DFT results

[r2SCAN] Si0.5Ge0.5(100)-2×1:H (one per dimer atom) + O (13.1 per nm²), recoil ejection of OH from the surface, OH launched as a whole along the outward normal, its O having 1 bond to surface Si and lying 0.26 Å below the outermost atom, 1.22 nm² surface cell, T = 0 K: O–Si bond length to the surface before the recoil = 1.62 angstrom, O-H bond length within the group before the kick = 0.96 angstrom, net charge of the group from Bader analysis before the impulse = -0.80 e, Bader partial charge on the recoil oxygen atom before it is kicked = -1.46 e